gas-phase dissociative electron attachment e⁻ + TeCl(OEt) → TeCl⁻ + OEt / PBE0-D3(BJ)//ωB97X-D3(BJ) (remark: not checked against measurements; a structure keeps a stray imaginary mode) / thermochemical threshold energy at 0 K: -0.19 eV
gas-phase dissociative electron attachment e⁻ + Si(OH)(OtBu) → Si(OH) + OtBu⁻ / ωB97M-V//ωB97X-D3(BJ) (remark: not checked against measurements) / thermochemical threshold energy at 0 K: 3.12 eV
electron-induced loss of a singly charged bromine cation from gas-phase HfCl2Br2 leaving neutral HfCl2Br and 2 free electrons / B2GP-PLYP-D3(BJ)//ωB97X-D3(BJ) (remark: not checked against measurements) / thermochemical threshold energy at 0 K: 16.28 eV
gas-phase dissociative electron attachment e⁻ + GaMe2(OEt) → GaMe(OEt)⁻ + CH3 / r2SCAN-D4//ωB97X-D3(BJ) (remark: not checked against measurements) / thermochemical threshold energy at 0 K: 1.55 eV
the gas-phase ion-pair formation e⁻ + CHFI2 → CHFI⁺ + I⁻ + e⁻ / PBE0-D3(BJ)//ωB97X-D3(BJ) (remark: not checked against measurements) / thermochemical threshold energy at 0 K: 7.25 eV
gas-phase dissociative electron attachment e⁻ + n-C3F7OCH3 → n-C3F7⁻ + OCH3, parent molecule: heptafluoropropyl methyl ether / B2GP-PLYP-D3(BJ)//ωB97X-D3(BJ) (remark: not checked against measurements) / thermochemical threshold energy at 0 K: 2.28 eV
the gas-phase dissociative electron attachment e⁻ + CF2I2 → CF2I⁻ + I / CCSD(T)//ωB97X-D3(BJ) (remark: not checked against measurements) / thermochemical threshold energy at 0 K: -0.51 eV
reaction SiF3(OAc)(g) + e⁻ → SiF2(OAc)(g) + F⁻(g) / r2SCAN-D4//ωB97X-D3(BJ) (remark: not checked against measurements) / thermochemical threshold energy at 0 K: 3.53 eV
the gas-phase dissociative electron attachment e⁻ + SiFCl → SiCl + F⁻ / B2GP-PLYP-D3(BJ)//ωB97X-D3(BJ) (remark: not checked against measurements) / thermochemical threshold energy at 0 K: 2.92 eV
dissociative electron capture by gaseous GeH2(CO) to form the GeH2⁻ anion and neutral CO / PBE0-D3(BJ)//ωB97X-D3(BJ) (remark: not checked against measurements) / thermochemical threshold energy at 0 K: -0.24 eV
the gas-phase dissociative electron attachment e⁻ + InH2(OH2) → InH(OH2)⁻ (as loosely held pieces) + H / CCSD(T)//ωB97X-D3(BJ) (remark: not checked against measurements) / thermochemical threshold energy at 0 K: 1.02 eV
gas-phase dissociative electron attachment e⁻ + Cu(thd) → Cu + thd⁻, thd: 2,2,6,6-tetramethyl-3,5-heptanedionato / B2GP-PLYP-D3(BJ)//ωB97X-D3(BJ) (remark: not checked against measurements) / thermochemical threshold energy at 0 K: 0.69 eV
gas-phase ion-pair formation e⁻ + BHMe2 → BHMe⁺ + CH3⁻ + e⁻ / CCSD(T)//ωB97X-D3(BJ) (remark: not checked against measurements) / thermochemical threshold energy at 0 K: 11.35 eV
dissociative electron attachment to gas-phase BH2(OH) forming OH⁻ and BH2 / PBE0-D3(BJ)//ωB97X-D3(BJ) (remark: not checked against measurements) / thermochemical threshold energy at 0 K: 4.76 eV
gas-phase dissociative electron attachment e⁻ + SiMe2(NH2) → SiMe2 + NH2⁻ / PBE0-D3(BJ)//ωB97X-D3(BJ) (remark: not checked against measurements) / thermochemical threshold energy at 0 K: 3.00 eV
the gas-phase ion-pair formation e⁻ + Co(CO)(NO)(PH3) → Co(CO)(PH3)⁺ + NO⁻ + e⁻ / CCSD(T)//ωB97X-D3(BJ) (remark: not checked against measurements; some of this molecule's thresholds have a large triples correction) / thermochemical threshold energy at 0 K: 8.23 eV
gas-phase dissociative ionization e⁻ + GeCpCl3 → GeCl3 + Cp⁺ + 2 e⁻ / B2GP-PLYP-D3(BJ)//ωB97X-D3(BJ) (remark: not checked against measurements) / thermochemical threshold energy at 0 K: 10.88 eV
gas-phase ion-pair formation e⁻ + ZrCp(NMe2)3 → Zr(NMe2)3⁺ + Cp⁻ + e⁻ / r2SCAN-D4//ωB97X-D3(BJ) (remark: not checked against measurements) / thermochemical threshold energy at 0 K: 7.33 eV
gas-phase ion-pair formation e⁻ + TiCp(OH)3 → TiCp(OH)2⁺ + OH⁻ + e⁻ / ωB97M-V//ωB97X-D3(BJ) (remark: not checked against measurements) / thermochemical threshold energy at 0 K: 8.99 eV
dissociative electron attachment to gas-phase In(SiCl3)Cl2 forming SiCl3⁻ and InCl2 / r2SCAN-D4//ωB97X-D3(BJ) (remark: not checked against measurements) / thermochemical threshold energy at 0 K: -0.41 eV
gas-phase dissociative ionization e⁻ + Ru(EtCp)(dmpd) → Ru(EtCp)⁺ + dmpd + 2 e⁻, dmpd: 2,4-dimethylpentadienyl / ωB97M-V//ωB97X-D3(BJ) (remark: not checked against measurements) / thermochemical threshold energy at 0 K: 10.68 eV
gas-phase ion-pair formation e⁻ + AuMe(CO) → Au(CO)⁺ + CH3⁻ + e⁻ / ωB97M-V//ωB97X-D3(BJ) (remark: not checked against measurements) / thermochemical threshold energy at 0 K: 10.77 eV
the gas-phase dissociative electron attachment e⁻ + SiEtF3 → SiF3⁻ + C2H5 / PBE0-D3(BJ)//ωB97X-D3(BJ) (remark: not checked against measurements) / thermochemical threshold energy at 0 K: 1.71 eV
gas-phase dissociative ionization e⁻ + W(O)Me → WMe⁺ + O + 2 e⁻ / r2SCAN-D4//ωB97X-D3(BJ) (remark: not checked against measurements) / thermochemical threshold energy at 0 K: 14.78 eV
the gas-phase ion-pair formation e⁻ + SiCl(OSiH3) → SiCl⁺ + SiH3O⁻ + e⁻ / CCSD(T)//ωB97X-D3(BJ) (remark: not checked against measurements) / thermochemical threshold energy at 0 K: 9.57 eV
electron-induced loss of a singly charged hydrogen cation from gas-phase RuH(CO)4 leaving neutral Ru(CO)4 and 2 free electrons / PBE0-D3(BJ)//ωB97X-D3(BJ) (remark: not checked against measurements) / thermochemical threshold energy at 0 K: 15.93 eV
gas-phase ion-pair formation e⁻ + TiF2(NMe2) → TiF2⁺ + NMe2⁻ + e⁻ / r2SCAN-D4//ωB97X-D3(BJ) (remark: not checked against measurements) / thermochemical threshold energy at 0 K: 11.13 eV
gas-phase dissociative ionization e⁻ + InMe2(SiCl3) → InMe(SiCl3) + CH3⁺ + 2 e⁻ / ωB97M-V//ωB97X-D3(BJ) (remark: not checked against measurements) / thermochemical threshold energy at 0 K: 12.45 eV
the gas-phase dissociative ionization e⁻ + Ga(NMe2)2 → Ga(NMe2)⁺ + NMe2 + 2 e⁻ / CCSD(T)//ωB97X-D3(BJ) (remark: not checked against measurements) / thermochemical threshold energy at 0 K: 8.62 eV
reaction IrCl(PF3)(g) + e⁻ → Ir(PF3)⁺(g) + Cl(g) + 2e⁻ / B2GP-PLYP-D3(BJ)//ωB97X-D3(BJ) (remark: not checked against measurements) / thermochemical threshold energy at 0 K: 11.66 eV
the gas-phase dissociative electron attachment e⁻ + Si(O)MeF → SiOF⁻ + CH3 / CCSD(T)//ωB97X-D3(BJ) (remark: not checked against measurements) / thermochemical threshold energy at 0 K: 0.81 eV
the gas-phase dissociative electron attachment e⁻ + HNO → NO⁻ + H / CCSD(T)//ωB97X-D3(BJ) (remark: not checked against measurements) / thermochemical threshold energy at 0 K: 2.00 eV